DFT results

According to RPBE, SrAuAs (P6$_3$/mmc, hexagonal) (+3% (10$\bar{1}$0) biaxial strain) (remark: doubtful: the k-mesh, or the interpolation on it, may be too coarse; without LO-TO splitting) has an ω$_{max}$(Γ) of 128 cm^-1.
According to Stillinger-Weber (force field), Zn$_7$S$_4$Se$_3$ (R3m, rhombohedral) (-0.75% (0001) biaxial strain) has an energy relative to the unstrained structure of 1.005 meV/atom and a mean in-plane stress (negative in compression) of -1.026 GPa.